DFT results

| Compound | Symmetry | Case | Theory | Result |
|---|---|---|---|---|
| Hg2Cd3SeS4 | I-4m2, No. 119 | point defect In_Hg | the study of a defect (r²SCAN+rVV10, against HSE06's band edges) | defect formation enthalpy at mid-gap EF under the growth conditions most favourable to the defect -0.31 eV; defect formation energy at mid-gap on the lowest-energy site under the most favorable growth conditions -0.31 eV |
| Ti5Hg2C3 | R-3m, No. 166 | - | DFT (r2SCAN) | weighted surface energy of the Wulff shape 1.88 J/m²; percentage of total facet area from the dominant form in the equilibrium morphology 34 %; equilibrium crystal shape (ECS) flatness 1.03; elongation of the Wulff shape 1; sphericity Ψ of the equilibrium particle shape 0.91; E_form (5 nm NP) -0.546 eV/atom |
| Cs2MnS2 | Ibam, No. 72 | - | DFT (r2SCAN) | bulk modulus K 22 GPa |
| MgNbN2(10-14) surface | P63/mmc, No. 194 | - | DFT (r2SCAN) | surface energy 2.21 J/m² |